Computed values

[PET-MAD-S 1.6 (machine-learned potential)] tetragonal ScRhPt₂ in P4/mmm, #123: lowest zone-center optical phonon frequency (negative if imaginary) = 116.8 1/cm
[LDA] rhombohedral Sr₂AsCl in R-3m, #166, +3% (0001) biaxial strain, out-of-plane dimension fixed: lowest zone-center optical phonon frequency (negative if imaginary) = 78.29 1/cm
[GGA-PBEsol] rhombohedral CdIn₂SiO₆ in R-3, #148: lowest zone-center optical phonon frequency (negative if imaginary) = 96.28 1/cm, average ε∞ = 4.840, zero-frequency electronic refractive index (directional average) = 2.200
[HSE] chalcopyrite-type ZGP, +1% (110) biaxial strain, out-of-plane dimension fixed: lowest zone-center optical phonon frequency (negative if imaginary) = 101.2 1/cm
[r²SCAN] trigonal MgZn₂SSe₂ in P3m1, #156, at the lattice parameters of MgCd₂SSe₂: lowest zone-center optical phonon frequency (negative if imaginary) = -58.51 1/cm
[r²SCAN] tetragonal V₃Cu₂ in I4/mmm, #139, at 9 GPa: lowest zone-center optical phonon frequency (negative if imaginary) = 158.6 1/cm
[GGA-PBEsol] orthorhombic SnSiO₄ in Cmmm, #65, +3% shear, axes [001] and [010]: lowest zone-center optical phonon frequency (negative if imaginary) = 135.1 1/cm, κl,avg (300 K) = 27.31 W m⁻¹ K⁻¹, average lattice thermal conductivity of the isotopically pure crystal at 300 K = 28.39 W m⁻¹ K⁻¹
[GFN1-xTB (tight binding)] zinc-blende InP in F-43m, +5.4% shear strain between [001] and [110]: lowest zone-center optical phonon frequency (negative if imaginary) = 326.5 1/cm